Crystal & Functional & Remark & Binding energy of the free neutral atom to the sheet (positive if bound) [eV] \\
\hline
Se adatom defect in free-standing monolayer WSe2 (2H phase) & rev-vdW-DF2 & not checked against measurements & 1.39 \\